| compound | space group | case | theory | remark | result |
|---|---|---|---|---|---|
| TiVNi | #63 | non-spin-polarized | DFT-r2SCAN | - | average volume per atom 13.5 Å3/atom |
| NiS3 | P1 | - | DFT-PBE | - | average volume per atom 24.5 Å3/atom |
| ScRh2Pb | #225 | - | DFT-PBEsol | - | mass density 11.31 g/cc; N(E_F) 1.26 per eV per atom |
| NH4PBr4 | #4 | - | r²SCAN+D4 | - | E_f -0.48 eV per atom |
| Ni2In-type Rb2S | P63/mmc | - | DFT-HSE06 | - | calculated minimum direct band gap 3.12 eV |
| Mn2Co2GeSi | #26 | - | DFT-r2SCAN | - | mass density 7.28 g/cc; energy relative to competing phases 37 meV atom⁻¹; atomization energy per atom 4.42 eV per atom; N(E_F) 0.15 per eV per atom |
| FeNbBr6 | #2 | - | r²SCAN+U | the magnetic order is undecided | largest site-resolved magnetic moment 3.61 μB; magnetization 0.16 T; energy of the lowest non-ferromagnetic order relative to the ferromagnetic state 0.1 meV per magnetic atom |
| Ba2MnSi2O7 | #113 | - | r²SCAN+U | - | E_f -3.13 eV per atom |